r2SCAN run on LiSc2BiO6 (R3), neutral Sc vacancy (site 2 of 2), 40-atom cell finished: net spin moment of the cell = 3 μB, largest spin moment on one atom = 0.661 μB
PBEsol run on rhombohedral LiSr3TaO6 (R-3c, rhombohedral), neutral Ta-on-Li antisite, 44 atoms per supercell finished: net spin moment of the cell = 2 μB, largest spin moment on one atom = 0.563 μB
PBEsol run on orthorhombic FrY2F7 (Cmmm, orthorhombic), F-site S (site 2 of 3), 1/21 substitution finished: net spin moment of the cell = 1 μB, largest spin moment on one atom = 0.730 μB
mBEEF run on cotunnite HfO2 (Pnma, orthorhombic), Hf-site Ag, 1/8 substitution finished: net spin moment of the cell = 1 μB, largest spin moment on one atom = 0.256 μB
r2SCAN+rVV10 run on 8H-SiC, C-site Se (site 4 of 4), 12.5% Se substitution (remark: doubtful) finished: net spin moment of the cell = 0.246 μB, largest spin moment on one atom = 0.134 μB
MS-PBEl run on USb2O6 (C2/m), neutral O vacancy (next to 1 U), 36-atom cell finished: net spin moment of the cell = 2 μB, largest spin moment on one atom = 1.408 μB
WC run on orthorhombic Rb2As3 (Fmmm, orthorhombic), neutral Rb vacancy defect (10-fold site), 30 atoms per supercell (remark: doubtful) finished: net spin moment of the cell = 0.231 μB, largest spin moment on one atom = 0.039 μB
DD-PBE0 run on Sr3ScRhO6 (R-3c), Ag substituting for Sr, 1 in 12 finished: net spin moment of the cell = 1 μB, largest spin moment on one atom = 0.225 μB